Simulation summary

Compound & Symmetry & Case & Method & Remark & Result & measured \\
\hline
rhombohedral Ga$_7$Te$_{10}$ & R32 & Vac$_\text{Ga}^{0}$ (site 3 of 3), 34-atom cell, Te-rich & optB86b-vdW & doubtful: it includes the strain energy of another functional's geometry & ΔE$_f$ 1.02 eV & - \\
MnGa & - & thin (110)-oriented layer, about 9 Å thick ({100} on the underlying cubic axes), with Sn for the outermost Ga & DFT-LDA & - & ⟨d$_{NN}$⟩ 2.542 Å; vertical distance between the top and bottom atoms 8.415 Å; separation between a replacement atom and the closest atom in the rest of the thin film 2.616 Å & - \\
tetragonal LiCoAs & P4/nmm & As$_\text{Co}^{0}$, 24-atom cell & r2SCAN meta-GGA & - & DOS within ~0.4 eV of E$_F$ 0.537 states/eV per atom & - \\
monoclinic Si$_3$C$_2$Ge & P2$_1$ & As$_\text{C}$ (site 1 of 2), 1 in 8 & PET-OMat-S (machine-learned potential) & - & substitutional energy 1.73 eV & - \\
tetragonal Ni$_2$HgSi & P4/mmm & (110) surface, 8.1 Å film & DFT (PBE) & - & E$_{surf}$ 0.89 J m-2 & - \\
orthorhombic Nb$_2$AsP & Imm2 & - & r2SCAN meta-GGA & - & lattice parameter along the a axis 3.377 Å; lattice constant b 3.419 Å; c lattice constant 11.62 Å; theoretical density 7.221 g/cm^3; ⟨d$_{NN}$⟩ 2.563 Å; minimum nearest-neighbour distance 2.537 Å & - \\
monoclinic RuCoSi$_2$ & P2$_1$ & (001) surface, 13.7 Å film & DFT (PBEsol) & - & net spin moment 0.06 μ_B/atom & - \\
zinc-blende GaAs & F-43m & - & DFT (PBEsol) & - & bulk modulus K 69 GPa & bulk modulus = 74.8 GPa (zincblende) \\